DFT results

rev-vdW-DF2 predicts that the dissociation of adsorbed N₂H₄ into adsorbed NH₂NH and H on Ru(10-15) with 1.8 preadsorbed Cp ligands per nm² (slab area 1.69 × 10⁻¹⁴ cm² per cell) (remark: this method missed its lab check on clean surfaces' barriers; any barrier to entering the layer is left out) has a TS energy vs. gas-phase reactant of -1.09 eV.

RPBE//rev-vdW-DF2 gives the reaction (CH3)3CNH2* → CH3C(CH2)(CH3)NH2* + H* on Mo(110) precovered with 1.7 C6H6 per nm² (1.75 nm² cell) (remark: any barrier to entering the layer is left out) a TS energy vs. gas-phase reactant of 0.98 eV.

r2SCAN+rVV10//rev-vdW-DF2 gives the reaction N2H4* → 2 NH2* on Rh(211) precovered with 1.7 hfac per nm² (1.78 nm² cell, hfac: hexafluoroacetylacetonate) (remark: the same calculation in rev-vdW-DF2 missed its lab check on clean surfaces' barriers; the layer has a lower arrangement that the search missed; the search may have missed a lower arrangement of the layer; any barrier to entering the layer is left out; the slab's lower magnetic state isn't used) a TS energy vs. gas-phase reactant of -1.90 eV.